TaRu3Si2 (P4/mmm), neutral C interstitial, 24-atom cell, from the pure elements by vdW-DF3-opt2 (remark: doubtful: it includes the strain energy of another functional's geometry) -> defect formation enthalpy ΔHf -0.4 eV
ilmenite-type MnNaCl₃, neutral chlorine vacancy (VCl), 30-atom cell, chemical potentials of the pure elements by MACE-MPA-0 (machine-learned potential) -> defect formation enthalpy ΔHf 2.8 eV
BiIn₂SbTe₄ (P2/m), neutral tellurium vacancy (VTe) (next to 1 Bi, 3 In and 2 Sb), 32-atom cell, chemical potentials of the pure elements by WC (remark: doubtful: it includes the strain energy of another functional's geometry) -> defect formation enthalpy ΔHf 1.4 eV
ordered InAs₀.₈₇₅Sb₀.₁₂₅ (I-42m), neutral antimony on the arsenic site (SbAs) (site 2 of 3), 32-atom cell, chemical potentials of the pure elements by r²SCAN+D3(BJ) -> defect formation enthalpy ΔHf 0.5 eV
Ge3Si (R-3), neutral Ge interstitial, 64-atom cell, Si-rich by HSE06 (remark: doubtful: it includes the strain energy of another functional's geometry) -> defect formation enthalpy ΔHf 3.5 eV
Ga₅InP₄As₂ (C222), neutral phosphorus on the gallium site (PGa) (site 2 of 3), 24-atom cell, chemical potentials of the pure elements by HSE06 (remark: doubtful: it includes the strain energy of another functional's geometry) -> defect formation enthalpy ΔHf 3.2 eV
HfAt₄ (P-1), neutral astatine vacancy (VAt) (1-fold site), Hf-rich environment, 30 atoms per supercell by PBEsol (remark: doubtful: it includes the strain energy of another functional's geometry) -> defect formation enthalpy ΔHf 1.0 eV
HgZn2Se2Te (P3m1), neutral Te vacancy, 24-atom cell, from the pure elements by vdW-DF-C09 (remark: doubtful: it includes the strain energy of another functional's geometry) -> defect formation enthalpy ΔHf 2.0 eV